Computed values

O12 P3 Ti2 Zn1 (R-3c)
functional: r2SCAN+U
other spins edge below the valence band top: 2.77 eV
other spins edge above the conduction band bottom: 1.21 eV

Ge4 Mg1 Mn2 O12 (C2)
functional: r2SCAN+U
other spins edge below the valence band top: 1.25 eV
other spins edge above the conduction band bottom: 1.90 eV

CrAsO4 (Imma)
functional: r2SCAN+U
other spins edge below the valence band top: 0.06 eV
other spins edge above the conduction band bottom: 0.18 eV

F5 K1 Nb1 O1 Rb2 (I4mm)
functional: r²SCAN
other spins edge below the valence band top: 4.52 eV
other spins edge above the conduction band bottom: 0.09 eV

Ac3 Ce1 K4 O8 (R-3m)
functional: r2SCAN+U
other spins edge below the valence band top: 2.50 eV
other spins edge above the conduction band bottom: 0.01 eV

K3 O9 Pu2 Sr1 (Cm)
functional: r2SCAN+U
other spins edge below the valence band top: 0.83 eV
other spins edge above the conduction band bottom: 0.09 eV

Br6 K1 Li1 W1 (P-31c)
functional: r2SCAN+U+rVV10
other spins edge below the valence band top: 0.70 eV
other spins edge above the conduction band bottom: 1.12 eV

F5 Fe6 O7 (C2)
functional: r2SCAN+U
other spins edge below the valence band top: 0.15 eV
other spins edge above the conduction band bottom: 1.21 eV

Co1 Li8 O6 (P6_3cm)
functional: r2SCAN+U
other spins edge below the valence band top: 0.01 eV
other spins edge above the conduction band bottom: 3.71 eV

Cs4 Np1 Se8 Y3 (R-3m)
functional: r2SCAN+rVV10
other spins edge below the valence band top: 1.32 eV
other spins edge above the conduction band bottom: 0.10 eV

Cr1 S4 V1 (P-6m2)
functional: r2SCAN+rVV10
other spins edge below the valence band top: 0.42 eV
other spins edge above the conduction band bottom: 0.13 eV

Eu1 O2 Rb1 (R-3m)
functional: r²SCAN
other spins edge below the valence band top: 1.43 eV
other spins edge above the conduction band bottom: 2.80 eV

FrCr(CO3)2 (R-3)
functional: r2SCAN+U
other spins edge below the valence band top: 0.49 eV
other spins edge above the conduction band bottom: 0.70 eV

Ce1 Na2 Sb1 Te4 (P2/m)
functional: r2SCAN+rVV10
other spins edge below the valence band top: 0.60 eV
other spins edge above the conduction band bottom: 0.03 eV

C12H20CuN10O6 (P-1)
functional: r2SCAN+rVV10
other spins edge below the valence band top: 0.28 eV
other spins edge above the conduction band bottom: 1.16 eV

Ce3 Cs3 Te8 Th1 (R-3m)
functional: r2SCAN+rVV10
other spins edge below the valence band top: 0.85 eV
other spins edge above the conduction band bottom: 0.10 eV